{"compound": "dimer-reconstructed Si(100)-(2×1) surface with each dimer atom capped by one Cl", "system": "etch step (*Ge)(*Si)SiCl2 + Cl2(g) → (*Si)SiCl3 + *GeCl (Cl2 breaking the Si-Ge back bond; once the site has reacted with 1 Cl2; Ge in place of one of the site's Si neighbours), 1.18 nm² supercell", "method": "ωB97M-V//r²SCAN+rVV10 with a CCSD(T) cluster correction", "remark": "not checked against measurements; includes the strain of a crowded layer", "E_ads before reaction (negative = bound) [eV]": -0.24, "ΔE from the separated reactants to the product [eV]": -2.48}
{"compound": "otherwise H-terminated Si(001)-(2×1)", "system": "reaction Si2H6(g) → Si2H5* + H* (dissociative adsorption) at the two atoms of one dimer (bare Ge and bare Ge), 2.36 nm² supercell", "method": "ωB97M-V//r²SCAN+rVV10", "remark": "not checked against measurements", "E_ads before reaction (negative = bound) [eV]": -0.54, "ΔE_rxn from the separated reactants to the product [eV]": -2.02}
{"compound": "α-cristobalite SiO2(101) with 4.9 F atoms per nm²", "system": "etch step (*O)2SiF2 + F(g) → (*O)SiF3 + *O• (F• breaking the Si-O back bond, from the Si side; once the site has reacted with 1 HF), 1.63 nm² supercell", "method": "RPBE//r²SCAN+rVV10", "remark": "not checked against measurements", "E_ads before reaction (negative = bound) [eV]": -0.03, "ΔE from the separated reactants to the product [eV]": -0.70, "reaction energy relative to the separated reactants, at the most favorable site found [eV]": -1.12}
{"compound": "otherwise H-covered Ge(110)", "system": "reaction AsCl3(g) → AsCl2* + Cl* (dissociative adsorption) at two bonded surface atoms (bare Ge and bare Ge), 1.36 nm² cell", "method": "r²SCAN+rVV10", "remark": "not checked against measurements", "E_ads before reaction (negative = bound) [eV]": -0.57, "ΔE_rxn from the separated reactants to the product [eV]": -2.14}
{"compound": "H-covered (000-1) surface of 4H-SiC", "system": "reaction NH3(g) + H* → NH2* + H2(g) (exchange with a surface group; the two bonds swap partners) at a surface C atom, 0.98 nm² supercell", "method": "r²SCAN+rVV10", "remark": "not checked against measurements", "E_ads before reaction (negative = bound) [eV]": -0.13, "E(separated products) − E(separated reactants) [eV]": 1.24, "pre-desorption reaction energy, from separated reactants to adsorbed products [eV]": 1.20, "E_des of the gaseous product [eV]": 0.04}
{"compound": "H-precovered GaN(000-1)", "system": "reaction Mg(C5H5)2(g) + H* → MgC5H5* + C5H6(g) (exchange with a surface group; the molecule's C atom bonds to the surface group's H atom, and the rest of the molecule stays on the surface) at a surface N atom, H adatoms at 0.75 per surface atom, 1.05 nm² cell", "method": "ωB97M-V//r²SCAN+rVV10", "remark": "not checked against measurements", "E_ads before reaction (negative = bound) [eV]": -0.97, "E(separated products) − E(separated reactants) [eV]": -0.03, "pre-desorption reaction energy, from separated reactants to adsorbed products [eV]": 0.21}
{"compound": "β-Si3N4(0001) with 6.0 NH2 and 6.0 NH per nm²", "system": "etch step (*N)2(*NH)Si(NH2) + H2O(g) → (*N)(*NH)Si(NH2)(OH) + *NH (H2O breaking the Si-N back bond (to *N)), 1.50 nm² cell", "method": "r²SCAN+rVV10", "remark": "not checked against measurements", "E_ads before reaction (negative = bound) [eV]": -0.48, "ΔE from the separated reactants to the product [eV]": 0.90, "reaction energy relative to the separated reactants, at the most favorable site found [eV]": -0.06}
{"compound": "wurtzite ZnO(0001) with a bridging hydroxyl coverage of 5.6 OH/nm²", "system": "reaction OH* + EtSH → SEt* + H2O (surface group's replacement), 1.08 nm² supercell", "method": "HSE06-D3(BJ)//r²SCAN+rVV10", "remark": "not checked against measurements; the polar slab has an unscreened field", "E_ads before reaction (negative = bound) [eV]": -0.71}